Calculated properties

formula	space group	case	method	remark	result
Pd1 Se6 W1 Zr1	Cm	-	HSEsol	-	theoretical band gap 0.00 eV
Mg2MnCl6	C2/m	sheet, 2 layers	r²SCAN+rVV10	-	conduction band minimum below the vacuum level 3.78 eV
Cl1 Cu1 H3 O3 Zn1	P2_1/m	neutral hydrogen self-interstitial, 36-atom supercell, elemental reference states	MS1	doubtful: it includes the strain energy of another functional's geometry	defect formation energy 0.85 eV
Al2 Cu1 Ir1	Cmme	substitutional gallium on the aluminum site (14-fold site), 1 of 24 replaced	r²SCAN+SOC	-	electronic density of states near the Fermi level (within about 0.4 eV) 0.090 states/eV per atom
CrGaSe3	P-1	Al substituting for Ga, 1 in 6	hybrid DFT (HSE06)	-	theoretical largest E_g near the Fermi energy 1.451 eV; theoretical energy of the lowest unoccupied state relative to the highest occupied state 1.451 eV; net spin magnetisation per cell 18 μ_B; maximum site-projected spin moment 3.150 μ_B
Bi1 Ga1 Sn1(110) surface	I4mm	12.2 Å thick	hybrid DFT (HSE06)	doubtful	electronic density of states near the Fermi level (within about 0.2 eV) 0.361 states/eV per atom
Co1 In8(10-10) surface	P-62m	13.5 Å thick	DFT-LDA	-	electronic density of states near the Fermi level (within about 0.2 eV) 0.583 states/eV per atom
Ba1 Mg1 S4 Si1	P2_1/m	substitutional antimony on the magnesium site, 1 of 4 replaced	PBEsol+D3(BJ)	-	net spin magnetisation per cell 1 μ_B; maximum site-projected spin moment 0.302 μ_B
Cs2 I5 Li3	C2/m	-	WC	doubtful: it includes the strain energy of another functional's geometry	formation energy -1.51 eV atom⁻¹
Co1 Fe1 Ni3 Pt3	C2/m	-	EAM (force field)	-	Voigt–Reuss–Hill shear modulus 55.50 GPa; Young's modulus (Voigt–Reuss–Hill average) 152.5 GPa; highest phonon frequency at q = 0 for the cell used in the calculation 261.6 cm^-1; Poisson's ratio (Voigt–Reuss–Hill average) 0.374; longitudinal sound velocity v_l (polycrystalline) 4.289 km s⁻¹; speed of sound (shear waves, polycrystal) 1.924 km s⁻¹
Cs1 H4 K3 S2 Se2	P1	-	DFT (PBEsol)	-	volume 25.8 Å³/atom
Al3 Ga1 Sc12	P4/mmm	neutral scandium-site vacancy (site 4 of 5), 32-atom supercell, elemental reference states	hybrid DFT (HSE06)	doubtful: it includes the strain energy of another functional's geometry	defect formation energy 1.11 eV
RhAs2	P21/c	(001) surface, 8.4 Å film	DFT (PBEsol)	-	electron work function 4.90 eV
Cu1 Pt3 Sc2 Si4	P-4m2	neutral scandium-on-platinum antisite defect (5-fold site), 40-atom supercell, elemental reference states	DFT (r2SCAN)	-	defect formation energy 3.26 eV
La4 O10 Pb1 Sn1	P2/m	-	DFT (r2SCAN)	-	electron effective mass m* 0.47 m₀
InGa4NAs4	R3m	-	DFT (PBEsol)	-	bulk modulus 76 GPa
Cu1 Hf1 Pd1 Pt1(100) surface	I-4m2	4.0 Å thick	DFT (PBEsol)	-	electron work function 4.57 eV
C6 Hf1 Nb2 Ti3	C2/m	substitutional boron on the carbon site (site 2 of 2), 1 of 18 replaced	hybrid DFT (HSE06)	doubtful: it includes the strain energy of another functional's geometry	substitution energy 0.61 eV
MgHfPtPd	F-43m	(110) surface, 11.4 Å film	PET-OMat-S (machine-learned potential)	-	E_surf 1.27 J/m²
Sr4Cu3Ga	Pmm2	neutral Sr vacancy (next to 7 Cu and 6 Sr), 32-atom cell	vdW-DF3-opt1	-	electronic density of states near the Fermi level (within about 0.4 eV) 0.668 states/eV per atom
Ag2 Au7 Cu1	Pm	-	DFT (r2SCAN)	doubtful: the cell and its end members may not have kept one structure	Ag9Cu–Au9Cu mixing energy (P2/m endmembers as reference) -44.16 meV/atom
Zr3NbBi	C2/m	(001) surface, 11.0 Å film	HSEsol	-	electron work function 4.19 eV
Ag1 Ru1 Sc4	P4/mmm	substitutional osmium on the ruthenium site, 1 of 4 replaced	DFT-LDA	doubtful: it includes the strain energy of another functional's geometry	substitution energy 0.28 eV
Al2 As2 Sr1(11-20) surface	P6_3/mmc	8.0 Å thick	DFT (r2SCAN)	-	E_surf 0.82 J/m²